Calculated properties

compound & symmetry & functional & film extinction coefficient at 193 nm & 193 nm refractive index (RI) of the film & layer thickness d (OD = 3, λ = 193 nm) [nm] \\
\hline
Al2Ti7O15 & C2/m & r2SCAN, with independent particles & 0.83 & 2.06 & 126 \\